Calculated properties

## NiCu2Al2, thin film exposing the (0001) face, thickness ≈ 10 Å, indices referred to the ordered cell, Mg substituted for the outermost Al
HSE12s results
remark: doubtful
work function: 4.16 eV

## uranium monosilicide (010) surface [Pnma, #62], thickness t = 7.0 Å
LDA results
remark: doubtful
work function: 4.16 eV

## PdZn3 (100) surface [I4/mmm, #139], thickness t = 9.2 Å
r2SCAN-L results
work function: 4.40 eV

## PdNi2Al3 (101) surface [P4/mmm, #123], thickness t = 13.8 Å
HISS results
work function: 4.43 eV